formula	system	method	remark	result
amorphous In-Ga-Zn-O (In:Ga:Zn = 2:3:1)	O atom (bonded to 2 In and 1 Ga; 3.42 Å from the defect) at interstitial H (charge -1; as a hydroxyl; nearest metals Ga at 2.4 Å, Ga at 2.8 Å, Zn at 2.8 Å, In at 2.9 Å and In at 3.1 Å)	HSE06 on r2SCAN geometries	such values missed their lab check; a learned potential made the glass; it may ionize in a larger cell; metals trap two of the electrons, and in HSE06 such forms are almost never as stable as charge +1; includes a lasting rearrangement of the glass	nuclear quadrupole coupling constant C_Q of ¹⁷O 5.20 MHz
amorphous In-Ga-Zn oxide (In:Ga:Zn = 3:2:1)	O atom (bonded to 1 In and 2 Ga; 2.92 Å from the defect) at an O vacancy holding two H (charge 0; as two H on metals; the missing O was bonded to 1 In and 2 Ga; nearest metals Ga at 2.1 Å, In at 2.1 Å, Ga at 2.4 Å, Ga at 3.2 Å and In at 3.7 Å)	DFT-r2SCAN	such values missed their lab check; a learned potential made the glass	nuclear quadrupole coupling constant C_Q of ¹⁷O 5.24 MHz; asymmetry ηQ of the quadrupole coupling tensor 0.52
amorphous In-Ga mixed oxide with a molar In-to-Ga ratio of 1:5	O atom (bonded to 3 Ga; 2.45 Å from the defect) at an O vacancy holding one H (charge -1; as H on metal; the missing O was bonded to 4 Ga; nearest metals Ga at 1.4 Å, Ga at 1.8 Å, Ga at 2.3 Å, Ga at 2.5 Å and Ga at 3.3 Å)	DFT-r2SCAN	such values missed their lab check; a learned potential made the glass; it may ionize in a larger cell; metals trap two of the electrons, and in HSE06 such forms are almost never as stable as charge +1	nuclear quadrupole coupling constant C_Q of ¹⁷O 5.28 MHz; asymmetry ηQ of the quadrupole coupling tensor 0.45
amorphous Ga-Zn mixed oxide with a molar Ga-to-Zn ratio of 2:1	O atom (bonded to 1 Ga and 2 Zn; 3.60 Å from the defect) at an O vacancy (charge +2; the missing O was bonded to 2 Ga and 1 Zn; nearest metals Zn at 2.2 Å, Ga at 2.9 Å, Ga at 3.4 Å, Ga at 3.4 Å and Zn at 3.4 Å)	LAK on r2SCAN geometries	such values missed their lab check; a learned potential made the glass; includes a lasting rearrangement of the glass; the sign means little, as η is near 1	nuclear quadrupole coupling constant C_Q of ¹⁷O 4.55 MHz
amorphous In-Ga-Zn-O (In:Ga:Zn = 1:3:2)	O atom (bonded to 1 In and 2 Ga; 3.49 Å from the defect) at an O vacancy (charge +2; the missing O was bonded to 3 Ga; nearest metals Ga at 1.9 Å, Ga at 2.1 Å, Ga at 2.4 Å, Ga at 3.3 Å and Ga at 3.3 Å)	DFT-r2SCAN	such values missed their lab check; a learned potential made the glass; includes a lasting rearrangement of the glass	nuclear quadrupole coupling constant C_Q of ¹⁷O 3.85 MHz; asymmetry ηQ of the quadrupole coupling tensor 0.78
amorphous In-Ga oxide (In:Ga = 2:1)	O atom (bonded to 3 In; 3.10 Å from the defect) at an O vacancy holding one H (charge -1; as H on metal; the missing O was bonded to 2 In and 1 Ga; nearest metals Ga at 1.9 Å, In at 2.2 Å, In at 2.3 Å, In at 3.0 Å and In at 3.6 Å)	HSE06 on r2SCAN geometries	such values missed their lab check; a learned potential made the glass; it may ionize in a larger cell; metals trap two of the electrons, and in HSE06 such forms are almost never as stable as charge +1; includes a lasting rearrangement of the glass	nuclear quadrupole coupling constant C_Q of ¹⁷O 6.44 MHz
amorphous Ga-Zn mixed oxide with a molar Ga-to-Zn ratio of 1:2	O atom (bonded to 4 Zn at 1.94 to 2.05 Å), quenched structure 7, no defects	DFT-r2SCAN	such values missed their lab check; a learned potential made the glass; the sign means little, as η is near 1	nuclear quadrupole coupling constant C_Q of ¹⁷O -2.98 MHz; asymmetry ηQ of the quadrupole coupling tensor 0.90
amorphous In-Ga mixed oxide with a molar In-to-Ga ratio of 1:1	O atom (bonded to 1 In and 2 Ga; 3.68 Å from the defect) at an O vacancy (charge 0; the missing O was bonded to 3 In and 1 Ga; nearest metals Ga at 1.6 Å, In at 2.1 Å, In at 2.3 Å, In at 2.6 Å and In at 3.2 Å)	DFT-r2SCAN	such values missed their lab check; a learned potential made the glass	nuclear quadrupole coupling constant C_Q of ¹⁷O 5.66 MHz; asymmetry ηQ of the quadrupole coupling tensor 0.29
amorphous In-Ga-Zn-O (In:Ga:Zn = 1:4:1)	O atom (bonded to 3 Ga; 2.96 Å from the defect) at an O vacancy with one H 2.5 Å away (charge +1; as H on metal; the missing O was bonded to 3 Ga; the metals nearest to the vacant site are Ga at 1.8 Å, Ga at 2.2 Å, Ga at 2.3 Å, Zn at 2.8 Å and Ga at 3.1 Å)	LAK on r2SCAN geometries	such values missed their lab check; a learned potential made the glass	nuclear quadrupole coupling constant C_Q of ¹⁷O 5.97 MHz
amorphous In-Ga-Zn-O (In:Ga:Zn = 4:1:1)	O atom (bonded to 2 Ga and 1 Zn; to 2 Ga and 2 Zn without the defect; 2.63 Å from the defect) at an O vacancy (charge +2; the missing O was bonded to 2 In and 1 Ga; nearest metals In at 2.0 Å, Ga at 2.1 Å, In at 2.7 Å, Zn at 3.1 Å and Ga at 3.1 Å)	LAK on r2SCAN geometries	such values missed their lab check; a learned potential made the glass	nuclear quadrupole coupling constant C_Q of ¹⁷O -4.72 MHz
In₂O₃ with an amorphous structure	O atom (bonded to 3 In at 2.00 to 2.22 Å), quenched structure 7, no defects	DFT-r2SCAN	such values missed their lab check; a learned potential made the glass; the sign means little, as η is near 1	nuclear quadrupole coupling constant C_Q of ¹⁷O 5.05 MHz; asymmetry ηQ of the quadrupole coupling tensor 0.90
amorphous In-Zn mixed oxide with a molar In-to-Zn ratio of 1:5	O atom (bonded to 1 In and 2 Zn at 1.93 to 2.02 Å), quenched structure 3, no defects	HSE06 on r2SCAN geometries	such values missed their lab check; a learned potential made the glass	nuclear quadrupole coupling constant C_Q of ¹⁷O 4.49 MHz